* CsKGa2O4 (Pbca): r2SCAN+rVV10 volume per atom 16.4 Å3/atom
* LaSbSe(001) surface (No. 129): r2SCAN+rVV10 work function φ 4.85 eV
* CaGd$_{2}$ThAs$_{4}$ (No. 13), temperature: 300: Boltzmann equation in PET-OMat, on a structure that the potential relaxed and DFT didn't MLIP-BTE ratio of four-phonon to total scattering for heat-conducting modes at room temperature 6.1 %, phonon mean-free-path at a normalised accumulated thermal conductivity of 0.5 at room temperature (Peierls–Boltzmann equation, ML interatomic potential) 61.8 nm, BTE-calculated a-axis lattice thermal conductivity κ$_{L}$ at room temperature using a machine learning potential (MLP) 5.64 W/mK, BTE-calculated LTC along the b axis at room temperature using a machine-learning force field (MLFF) 6.21 W/mK, κ$_{L}$,c(300 K) from MLIP + phonon BTE 6.26 W/mK
* La2ScAlO6 (P21/c), (11-2) surface: r²SCAN surface formation energy 1.26 J/m²
* ScRu$_{2}$Ge$_{2}$ (No. 57): r²SCAN volume per atom 15.6 Å3/atom
* Cs5Ag2PO4 (P-42m): r²SCAN formation energy -1.44 eV atom⁻¹
* Ca$_{2}$Sc$_{2}$N$_{3}$ (No. 166): r²SCAN density ρ 3.19 g/cc, energy above the lowest-energy combination of other phases 83 meV atom⁻¹, cohesive energy (E$_{coh}$) 5.34 eV atom⁻¹, density of states at the Fermi level 0.09 per eV per atom
* Mo$_{2}$Si$_{2}$O$_{7}$ (No. 14): r2SCAN+U max. atomic moment 1.76 μ_B, magnetization 0.00 T, min(E$_{non}$-FM) − E$_{FM}$ -4 meV per magnetic atom
* CsBiS2 (C2/c): HSE06 theoretical bandgap energy 2.67 eV [measured: CsBiS2 (β, CsSbS2 type, P21/c): band gap = 1.43 eV]
* Sr(N3)F (P-6m2): PBE0 theoretical smallest direct gap 6.21 eV, theoretical E$_{g}$ (with SOC) 6.06 eV, density ρ 2.89 g/cc, energy above the lowest-energy combination of other phases 136 meV atom⁻¹
* DyTa$_{3}$Se$_{6}$ (No. 182): Meep, on r2SCAN with the gap of HSE06 ER of the wire-grid polarizer (WGP) at 365 nm 17.5 dB, transmittance of the wire-grid polariser at a wavelength of 365 nm 71 %
* CsCr3S3 (Fmmm): r²SCAN spectral width of the transparent region above the lowest plasmon frequency 0.27 eV, width of the photon-energy interval showing hyperbolic behaviour 0.42 eV, chroma in the L*a*b* color space 2, L* 53, a* -2, color coordinate b* -1
* CsRb$_{4}$Li$_{4}$Mg$_{6}$H$_{7}$F$_{14}$ (No. 65): the Bethe-Salpeter equation (on r2SCAN's bands) BSE-calculated electron–hole binding energy of the lowest-lying spin-singlet exciton 1.167 eV, exciton singlet–triplet splitting 1532.4 meV, E(first non-dark singlet) − E(S$_{1}$) 0.000 meV
* BiAsO3 (P21): r2SCAN+D4 formation energy -1.37 eV atom⁻¹
* Mg3InB2 (P3m1): r²SCAN density ρ 3.66 g/cc, energy above the lowest-energy combination of other phases 52 meV atom⁻¹, cohesive energy (E$_{coh}$) 3.42 eV atom⁻¹, density of states at the Fermi level 0.23 per eV per atom
* NaGaTe2 (Pmc21): r²SCAN clamped-ion permittivity ε$_{∞}$ computed with the r2SCAN functional 5.81
* Mg$_{15}$Ni$_{14}$O$_{32}$ (No. 155), temperature: 300: r2SCAN+U four-phonon contribution to the total scattering rate of heat-carrying phonons at room temperature (BTE, r2SCAN+U) 2.5 %, mean free path at which the normalized cumulative κ$_{ph}$ reaches 0.5 at room temperature in r²SCAN+U BTE calculations 91.3 nm
* Cs2BiVO6 (P21/m): r²SCAN net magnetization 0.00 μB/atom
* FeCoSi4 (R-3m): r²SCAN (remark: the magnetic order is undecided) max. atomic moment 0.73 μ_B, magnetization 0.00 T, magnitude of the spin polarisation of the Fermi-level density of states 0.00 %, min(E$_{non}$-FM) − E$_{FM}$ -2 meV per magnetic atom
* AgCu$_{2}$AlGeS$_{5}$ (No. 9): DD-RSH-CAM with spin-orbit coupling theoretical E$_{g}$^dir − E$_{g}$ (DD-RSH-CAM) 0.00 eV
* TlBaLaSc$_{2}$Se$_{2}$S$_{4}$(010) surface (No. 9): r²SCAN surface formation energy 0.50 J/m²
* Sc$_{4}$Ru$_{3}$Sn (No. 229): PBEsol density ρ 7.28 g/cc, energy above the lowest-energy combination of other phases 88 meV atom⁻¹, density of states at the Fermi level 0.54 per eV per atom
* SnPo (No. 160): r2SCAN+rVV10 formation energy -0.15 eV atom⁻¹
* BeScAlTiO6 (P212121), temperature: 300: r²SCAN largest eigenvalue of κ$_{lat}$ (r2SCAN, phonon BTE, T = 300 K) 9.55 W/mK, direction-averaged phonon thermal conductivity of the isotopically pure crystal at room temperature from the Boltzmann transport equation with r2SCAN 9.21 W/mK, fractional four-phonon contribution to the inverse lifetime of heat-carrying phonons at room temperature from Boltzmann transport theory at the r2SCAN level 2.5 %, thermal-conductivity-weighted median phonon mean free path at room temperature from r2SCAN BTE calculations 55.8 nm, aa component of the lattice thermal conductivity tensor at room temperature (BTE with r2SCAN force constants) 8.33 W/mK, κ$_{ph}$(300 K) parallel to b from the Peierls–Boltzmann equation at the r²SCAN level 9.55 W/mK
* Mg$_{2}$SnAs$_{2}$Se (No. 119): HSE06 theoretical bandgap energy 1.21 eV
* Bi$_{2}$Nb$_{3}$Te$_{5}$ (No. 217), temperature: 600, bands: hse06, carriers: holes, doping: 19: r2SCAN's bands fitted to HSE06's (with spin-orbit coupling) E$_{CBM}$ − E$_{VBM}$ of the bands used (HSE06+SOC) 0.85 eV
* ReMn$_{3}$Al$_{5}$Si$_{3}$ (No. 99): r²SCAN density ρ 6.13 g/cc, energy above the lowest-energy combination of other phases 55 meV atom⁻¹, cohesive energy (E$_{coh}$) 4.40 eV atom⁻¹, density of states at the Fermi level 0.13 per eV per atom
* LaRh$_{3}$SiB (No. 187): LDA formation energy -0.83 eV atom⁻¹
* tungsten(VI) oxytetrafluoride (No. 79): r²SCAN net magnetization 0.00 μB/atom
* Ta$_{2}$Se (No. 12): r²SCAN net magnetization 0.00 μB/atom
* Ag$_{3}$Sn$_{4}$ (No. 166): r²SCAN transport spin polarization (negative if minority spins dominate) 0.00 %, smallest principal value of the plasma frequency tensor 6.78 eV, largest principal plasma frequency 7.20 eV, ρ$_{0λ}$ 11.3 10⁻¹⁶ Ω m², best-axis ρλ product 10.8 10⁻¹⁶ Ω m², ρλ figure of merit along the least favorable axis 12.3 10⁻¹⁶ Ω m²
* ordered Mg$_{0.25}$Hg$_{0.75}$Te (No. 121): r2SCAN+rVV10 formation energy -0.36 eV atom⁻¹